HSE06 gives Co1 Mo3 (space group No. 71) (-0.5% strain applied along the [001] axis) a net magnetic moment μ of 0.59 Bohr magnetons per atom. rVV10+SOC gives Al1 Ga1 Mn6 N2 (space group No. 225) a net magnetic moment μ of 0.73 Bohr magnetons per atom. PBEsol predicts that Cr1 Pt4 V1 (space group No. 47) (-3% strain applied along the [010] axis) has a net magnetic moment μ of 0.16 Bohr magnetons per atom. PBEsol predicts that Sr2MnO4 (space group I4/mmm) (+2.4% biaxial strain in the (100) plane) (remark: not the ground state) has a net magnetic moment μ of 0.43 Bohr magnetons per atom.